DFT results

| crystal | space group | case | theory | remark | result |
|---|---|---|---|---|---|
| ordered In0.5Al0.5P | P-4m2 | - | PBEsol | - | wavenumber of the lowest-lying optical phonon at the Brillouin zone centre (negative if imaginary) 95.53 cm^-1; mean phonon thermal conductivity κph at a temperature of 300 K 34.72 W/m-K; κL perpendicular to c at 300 K 38.69 W/m-K; lattice contribution to the c-axis thermal conductivity at 300 K 26.79 W/m-K; directionally averaged lattice thermal conductivity at 300 K without isotope scattering 34.81 W/m-K |
| Ta2HfC3 | I4/mmm | with the lattice vectors of Ta2NbC3 | PBE | - | theoretical bandgap energy 0.00 eV |
| ordered Mg0.5Zn0.5O | P4/mmm | - | r²SCAN | - | conduction-band effective mass 0.26 m_e |
| antifluorite Rb2S | Fm-3m | - | PBEsol | doubtful | hole effective mass (harmonic mean over directions) 2.475 m_e |